[r2SCAN+rVV10] monoclinic I1 O4 Pb1 Tc1 (C2/m): effective mass mn* for electrons 12° away from the a axis = 2.2 m_0, electron effective mass along b = 4.3 m_0, electron m* at 12° relative to the a–b plane normal = 9.5 m_0